Computed values

We ran HSE06 on Cu_i–Zr_Hf in monoclinic hafnia in P21/c (charge +2, spin 1/2, about C1 symmetry, nucleus: O with 1 Cu at 1.90 Å and 3 Hf at 2.14 to 2.20 Å, 1.9 Å from the atom with the most spin, the lower in isotropic coupling's size of 2 such) and found that its ¹⁷O principal hyperfine coupling constant (smallest in magnitude) is -15.8 MHz, its ¹⁷O HFC principal value Aii (second largest in magnitude) is -15.8 MHz, its oxygen-17 hyperfine interaction tensor eigenvalue farthest from zero is -65.7 MHz and its core contribution to the ¹⁷O Fermi contact term is 13.2 MHz.